First-principles data

Q: What does PET-OMat-S (machine-learned potential) give for Zn6La4MgCa (I4/mmm, no. 139)?
A: The formation energy is -0.3 eV/atom.

Q: What does HSE06 hybrid DFT give for a Cd substitutional on Na (Cd_Na) in MnTl2NaCl6 (I4/m, no. 87) (1 in every 5 substituted)?
A: The calculated largest spacing between adjacent energy levels near the Fermi level is 1.933 eV, the calculated highest occupied to lowest unoccupied eigenvalue gap is 0.000 eV, the total spin magnetic moment of the cell is 21 μ_B and the maximum local spin moment is 4.070 μ_B.

Q: What does SOGGA give for ZnRh2Y3Mg3(10-10) surface (P-62m, no. 189) (12.8 Å thick film) (remark: doubtful)?
A: The N(E) within ~0.2 eV of EF is 0.788 states/eV per atom.

Task: estimate the r2SCAN+SOC result for a neutral vacant Ga site (Va_Ga) in GaIrZr4 (P4/mcc, no. 124) (24-atom cell, chemical potentials of the pure elements).
Answer: formation enthalpy 2.6 eV

Task: estimate the DFT (PBEsol) result for a Ti substitutional on Hf (Ti_Hf) in ZnCuRhHf (F-43m, no. 216) (1 in every 8 substituted).
Answer: N(E) within ~0.4 eV of EF 0.639 states/eV per atom

Q: What does DFT (PBEsol) give for a (100) film of Al3PdSr (about 13 Å thick, with gallium in place of the outermost aluminum)?
A: The average nearest-neighbour interatomic distance is 2.660 Å, the geometric thickness (center to center of the outermost atoms) is 10.99 Å and the nearest-neighbor distance between a substituted site and the rest of the film is 2.506 Å.

Q: What does r2SCAN meta-GGA give for a neutral vacant vanadium site (Va_V) in V2CS (R-3m, no. 166) (supercell of 28 atoms)?
A: The average outward breathing displacement of the defect's nearest neighbours is 0.039 Å and the greatest distance moved by any host atom is 0.147 Å.

Task: estimate the DFT (PBEsol) result for PbCs2Ge2Te4 (C2/m, no. 12).
Answer: cell volume per atom 36 A^3/atom